Simulation summary

## dissociation of adsorbed HCO into adsorbed CH and O on Ru(10$\bar{1}$5)
harmonic transition-state theory on r²SCAN+rVV10//rev-vdW-DF2 results
remark: the same calculation in rev-vdW-DF2 missed its lab check on barriers
log10 of the forward rate coefficient in s⁻¹ at 200 °C: 7.3
log10 of the forward rate coefficient in s⁻¹ at 300 °C: 8.3
log10 of the forward rate coefficient in s⁻¹ at 400 °C: 9.0
log10 of the reverse rate coefficient in s⁻¹ per surface site at 300 °C, for unit coverages of the reacting species: -1.2

## bare (100)-oriented silicon surface with asymmetric dimers in a primitive (2×2) pattern, surface Si atom (bonded to 3 Si, and to C of the adsorbate; 0.4 Å below the adsorbate-free surface's top heavy atom) beside intact adsorbed acetic acid, 0.85 nm⁻² coverage
r²SCAN on r²SCAN+rVV10 geometries results
Bader effective charge of silicon in the ground state: 0.52 e
Bader charge on Si in the core-hole state, including the charge of the hole: -0.95 e

## amorphous phase of In-Ga-Zn-O with 3:1:2 cation stoichiometry, O atom (neighbours In at 2.07 Å (which has 5 O), In at 2.08 Å (4 O), In at 2.19 Å (6 O); 2.3 Å from the defect) at an O vacancy holding one H (charge +1; as H on metal; the missing O was bonded to 2 In and 1 Ga; nearest metals Ga at 1.8 Å, In at 2.2 Å, In at 2.4 Å, Ga at 3.4 Å and Zn at 3.5 Å)
LAK on r²SCAN geometries results
remark: such values missed their lab check; a learned potential made the glass
¹⁷O quadrupole coupling constant (C_Q): 4.61 MHz
asymmetry parameter η of the electric field gradient tensor: 0.31

## a-SiO$_2$ with a surface OH coverage of 4.1 per nm², reaction [C2F3O2]* + Ru(EtCp)2 → EtCp* + [C2F3O2]Ru(EtCp) (Ru(EtCp)2 = bis(ethylcyclopentadienyl)ruthenium) at a full inhibitor layer of CF3COOH (bound by CF3COOH + OH* → C2O2F3* + H2O; 3.4 per nm²), lateral cell area 1.45 nm², under 10 Pa of gas
transition-state theory on ωB97M-V//r²SCAN+rVV10 results
remark: not checked against measurements; from a constrained structure, not a true saddle; one patch of a glass that a learned potential made; the slab has a lower form; with estimated vibrations
base-10 logarithm of the reverse rate coefficient in s⁻¹ at 250 °C: 6.8
log10 of the reaction probability at 250 °C: -35.3

## tetragonal (P42/nmc) ZrO$_2$:Mg with Mg at a cation-site fraction of 3.12% and compensating V_O at an O-site fraction of 1.56%, -2% biaxial strain relative to the polar phase's (111) plane, lowest-energy orientation for this phase, one Zr$_{31}$MgO$_{63}$ SQS cell
r2SCAN results
remark: the same calculation in r2SCAN+rVV10 missed its lab check
direction-averaged clamped-strain static permittivity: 52.1
clamped out-of-plane static dielectric constant, with the fourfold axis tilted about 55° from the normal: 73.8
smallest principal component of the clamped static dielectric tensor: 18.8
intermediate principal static dielectric constant (strain-clamped): 41.4
greatest principal value of the static relative permittivity tensor at zero strain change: 96.2

## MeOH adsorbed on θ-TaN(0001), with a full layer of NH in the places of the next N, molecular adsorbate, areal density 1.12 nm⁻²
r²SCAN+rVV10 results
remark: not checked against measurements; an idealized termination
adsorption energy E$_{ads}$ (negative = exothermic): -0.43 eV

## metallic rhodium (Rh) in Fm$\bar{3}$m, #225, unsupported (111) film with a thickness of 0.66 nm, made, 3-atomic-layer slab, ordered N adsorption on the top side at a coverage of 8 × 10¹⁴ atoms/cm²
RPBE on rescaled r²SCAN geometries results
remark: not checked against measurements
E$_{ads}$ per N atom (vs. ½ N$_2$, negative = exothermic, ZPE excluded): 0.38 eV

## monoclinic hafnium dioxide in P2$_1$/c, #14, Cu$_\text{Hf}$, net magnetization 2 μB (q = -1), 1 μB (q = -2), metastable geometry for q = -1
HISS results
remark: such values missed their lab check
emission FWHM at 0 K for electron capture in charge state -1: 0.57 eV

## W(CO)$_3$/W(110)
RPBE//rev-vdW-DF2 results
remark: the same calculation in rev-vdW-DF2 missed its lab check
reaction energy to form it from solid tungsten and gaseous CH$_4$, H$_2$O and H$_2$: 5.00 eV

## monoclinic gallia, (Al$_\text{Ga}$–Si$_\text{Ga}$) defect complex, charge +1, on the Ga site with 6 O at 1.94 to 2.07 Å and the Ga site with 4 O at 1.84 to 1.87 Å, atom: Si with 4 O at 1.65 to 1.66 Å, part of the defect
r2SCAN results
ground-state partial charge on silicon from Bader analysis: 3.20 e

## a-Si$_3$N$_4$ with an areal density of 4.3 per nm² for NH$_2$ and 4.3 per nm² for NH, reaction Mo(PhEt)2 → Mo(PhEt)* + PhEt (Mo(PhEt)2 = bis(ethylbenzene)molybdenum) at a full inhibitor layer of acetic acid (bound by AcOH + NH2* → C2H3O2* + NH3; 4.3 per nm²), less one molecule per cell,, 1.16 nm² of surface per supercell
HSE06-D3(BJ)//r²SCAN+rVV10 results
remark: not checked against measurements; its edge-sharing tetrahedra may be unusually reactive; one patch of a glass that a learned potential made; other bonds change too; the slab has a lower form
ΔE, separated reactants → separated products: 0.87 eV

## a-Al$_2$O$_3$ with a surface OH coverage of 7.2 per nm², reaction [C5H7O2]* + Mo(cht)(CO)3 → [C5H7O2]Mo(cht)(CO)2* + CO (Mo(cht)(CO)3 = tricarbonyl(cycloheptatriene)molybdenum) at a full inhibitor layer of acetylacetone (enol) (bound by Hacac + OH* → C5H7O2* + H2O; 3.6 per nm²), lateral cell area 1.11 nm², under 10 Pa of gas
transition-state theory on rev-vdW-DF2//r²SCAN+rVV10 results
remark: not checked against measurements; one patch of a glass that a learned potential made; the separated products may be too high; the slab has a lower form; with estimated vibrations
Arrhenius activation energy for desorption of the gaseous product at 250 °C: 0.43 eV
decadic logarithm of the rate constant for release of the gaseous product from the surface in s⁻¹ at 250 °C: 10.2